First-principles data

Formula  Symmetry  Case  Theory  Remark  Result
hexagonal Ti  P6/mmm  at a pressure of 8 GPa  rev-vdW-DF2  doubtful: the average over energy may be far from the value at the Fermi level itself, and can even change the other way  density of states N(E) averaged over approximately EF ± 0.2 eV 0.955 states/eV per atom
NaCaSb  P4/nmm  -  HSE06  -  calculated minimum direct band gap 1.992 eV